DFT results

When tetragonal Ag6InSn [P4/mmm, tetragonal] (biaxially strained by +2% in the (100) plane, cell otherwise fixed) is calculated with GGA-PBE, the mean distance to the nearest neighbour is 3.025 Å, the shortest distance from In to its first shell of neighbours is 3.022 Å and the longest distance from In to its first shell of neighbours is 3.052 Å.
When cubic BaH2 (barium hydride) [Fm-3m, cubic] is calculated with HSEsol, the calculated smallest direct gap is 2.810 eV.
When rhombohedral barium titanate [R3m, rhombohedral] (biaxially strained by +1.6% in the (10-10) plane, cell otherwise fixed) is calculated with CHGNet 0.3.0+D3(BJ) (machine-learned potential), the lowest optical phonon at the zone centre (negative if imaginary) is 119.5 cm⁻¹.
We ran MACE-MPA-0 (machine-learned potential) on Y3AlO6 [R3] (remark: without LO-TO splitting) and found that its highest zone-center phonon is 613 cm-1.